Computed values

DFT (LDA) predicts that 1T-SSeSn has a ΔHf of -0.40 eV/atom.

DFT (LDA) gives ordered Ge₀.₂₅Si₁.₇₅C in P3m1, No. 156 (remark: doubtful: it includes the strain energy of another functional's geometry) a ΔHf of 0.14 eV/atom.

DFT-PBEsol predicts that SiGeP2O in P21 has a ΔHf of -0.58 eV/atom.

rSCAN predicts that GeSb₂SeTe₃ in Imm2, No. 44 (remark: doubtful: it includes the strain energy of another functional's geometry) has a ΔHf of -0.05 eV/atom.

SevenNet-0+D3(BJ) (machine-learned potential) predicts that AlLa₂LuO₆ in R3̄, No. 148 has a ΔHf of -3.53 eV/atom.

DFT-r2SCAN gives WGeSiO6 in P2 (remark: doubtful: it includes the strain energy of another functional's geometry) a ΔHf of -2.12 eV/atom.

DFT-PBE predicts that ordered ZnS₀.₅Se₀.₅ in Ima2, No. 46 has a ΔHf of -0.78 eV/atom.

DFT-PBEsol gives Cs2InTiH6 in Fm-3m a ΔHf of -0.02 eV/atom.

DFT-PBE predicts that Li8MnAg4 in Fmm2 has a ΔHf of -0.09 eV/atom.

DFT-PBE gives B₄LaNi₄ in P4₂/n, No. 86 a ΔHf of -0.38 eV/atom.

DFT-PBE gives Co₂RuSi in Fm3̄m, No. 225 a ΔHf of -0.05 eV/atom.

DFT-PBE predicts that AuS₃Sb in C2/c, No. 15 has a ΔHf of -0.02 eV/atom.